DFT results

When V on Mg's site in Ca3MgO4 (Cmmm) is calculated with r²SCAN with HSE06 band edges (remark: Its formation energy is below zero at every Fermi level, so either the crystal takes up this defect in bulk, or a competing phase that would limit it isn't listed), the PL FWHM (300 K, hole capture, initial charge 0) is 0.70 eV.
When a N-on-Al antisite in AlCa$_3$N$_3$ (P2$_1$/c) is calculated with r²SCAN with HSE06 band edges, the PL FWHM (300 K, hole capture, initial charge +1) is 0.58 eV.
When C on Dy's site in Dy2O3 (Ia-3) (site 24d at 0.28 0 0.25) is calculated with r²SCAN with HSE06 band edges (remark: further charges may be stable), the PL FWHM (300 K, hole capture, initial charge -3) is 0.74 eV.
We ran r²SCAN with HSE06 band edges on interstitial N in ZnCN$_2$ (I$\bar{4}$2d) and found that its spectral width of the emission at T = 300 K (e⁻ capture, initial q = 0) is 0.82 eV.
When interstitial Ba in BaAs$_2$O$_6$ (C2/c) is calculated with r²SCAN with HSE06 band edges (remark: further charges may be stable), the spectral width of the emission at T = 300 K (e⁻ capture, initial q = +1) is 0.80 eV.
When interstitial O in Ga$_2$SrO$_4$ (P2$_1$/c) is calculated with r²SCAN with HSE06 band edges (remark: further charges may be stable), the PL FWHM (300 K, hole capture, initial charge -2) is 0.66 eV.
When vanadium on the Zr site in wadeite (ZrK$_2$Si$_3$O$_9$) is calculated with r²SCAN with HSE06 band edges, the PL FWHM (300 K, hole capture, initial charge -1) is 0.78 eV.
When a Ge-on-Mg antisite in MgSr$_2$Ge$_2$O$_7$ (P$\bar{4}$2$_1$m) is calculated with r²SCAN with HSE06 band edges (remark: further charges may be stable), the PL FWHM (300 K, hole capture, initial charge 0) is 0.80 eV.
We ran r²SCAN with HSE06 band edges on W on the Nb site in NbAlSr$_4$O$_8$ (P2$_1$/c) and found that its PL FWHM (300 K, hole capture, initial charge 0) is 0.59 eV.
When Te on Sb's site in BaSbO2Cl (Cmcm) is calculated with r²SCAN with HSE06 band edges (remark: further charges may be stable), the PL FWHM (300 K, hole capture, initial charge -1) is 0.72 eV.
When Cr on the Zn site in B4 ZnO is calculated with r²SCAN with HSE06 band edges (remark: further charges may be stable), the PL FWHM (300 K, hole capture, initial charge +1) is 0.63 eV.
We ran r²SCAN with HSE06 band edges on Mg on the Tm site in double perovskite NbTmBa$_2$O$_6$ (remark: further charges may be stable) and found that its spectral width of the emission at T = 300 K (e⁻ capture, initial q = 0) is 0.67 eV.
We ran r²SCAN with HSE06 band edges on W on the Ta site in Ta$_2$SnO$_6$ (C2/c) and found that its PL FWHM (300 K, hole capture, initial charge 0) is 0.64 eV.
We ran r²SCAN with HSE06 band edges on W on the Ta site in natrotantite (Ta$_4$Na$_2$O$_{11}$) (site 6b at 0 0 0) and found that its PL FWHM (300 K, hole capture, initial charge 0) is 0.68 eV.
We ran r²SCAN with HSE06 band edges on C on the O site in Mo$_3$Bi$_{10}$O$_{24}$ (C2) (site 4c at 0.18 0.14 0.84) (remark: further charges may be stable) and found that its spectral width of the emission at T = 300 K (e⁻ capture, initial q = -1) is 0.54 eV.
We ran r²SCAN+rVV10 with HSE06 band edges on interstitial O in MoCdTeO$_6$ (P$\bar{4}$2$_1$m) and found that its spectral width of the emission at T = 300 K (e⁻ capture, initial q = -1) is 0.81 eV.